r2SCAN+U run on CaMg30CrO32 (space group P4/mmm) finished: conduction-band effective mass = 29.00 m_0
DFT-r2SCAN run on Pt3Zn7 (space group C2/m) finished: calculated electronic band gap E_g with SOC included = 0.00 eV
DFT-r2SCAN run on TaVMo6 (space group P4/mmm) finished: principal component of the electric field gradient at the tantalum site = 0.46 ×10²¹ V/m², quadrupole asymmetry parameter for tantalum = 0.00, modulus of the tantalum nuclear quadrupole coupling e²Qq/h = 35.0 MHz, max. NQR freq. (Ta) = 7.50 MHz, principal component of the electric field gradient at the vanadium site = -0.15 ×10²¹ V/m², quadrupole asymmetry parameter for vanadium = 0.00
DFT-r2SCAN run on SrEu(CN2)I2 (space group Cm) finished: hole effective mass along the b axis = 47 m_0
DFT-r2SCAN run on Zn4B6O12Te (space group I-43m) finished: conduction-band effective mass = 0.45 m_0
r2SCAN+rVV10 run on AlCr3VTe8 (space group R3m) finished: PDOS(E_F) of aluminum 3p orbitals per eV per atom of Al = 0.014, PDOS(E_F) of chromium 3d orbitals per eV per atom of Cr = 0.11, PDOS(E_F) of vanadium 3d orbitals per eV per atom of V = 0.79, PDOS(E_F) of tellurium 5s orbitals per eV per atom of Te = 0.004, PDOS(E_F) of tellurium 5p orbitals per eV per atom of Te = 0.13
DFT-HSE06 run on PbAu3O6 (space group C2/m) finished: highest Pb on-site moment magnitude within atom-centered spheres = 0.15 μB, highest O on-site moment magnitude within atom-centered spheres = 0.13 μB
DFT-r2SCAN run on Ti7Cr6 (space group C2/m) finished: titanium 3d occupation number per atom = 2.9, normalized first moment of the occupied Ti 3d projected density of states about E_F = -1.20 eV, chromium 3d occupation number per atom = 5.2, normalized first moment of the occupied Cr 3d projected density of states about E_F = -1.86 eV
r2SCAN+U run on TiTaMoO6 (space group P-31c) finished: hole eff. mass (ab plane) = 18 m_0, c-axis hole effective mass = 15 m_0
r2SCAN+SOC run on K3SiS3 (space group C2/m) finished: valence-band spin splitting = 0.00 meV, valence-band linear Rashba/Dresselhaus spin-splitting coefficient = 0.00 eV Å, CB spin splitting = 0.00 meV, spin-splitting strength α in the conduction band = 0.00 eV Å
DFT-r2SCAN run on Ni5Se8 (space group F-43m) finished: Fermi-level density of states = 0.53 per eV per atom
DFT-r2SCAN run on Mg4Ag3Zn (space group R-3m) finished: worst-axis resistivity scaling figure of merit ρ_0 × λ = 11.1 ×10⁻¹⁶ Ω m²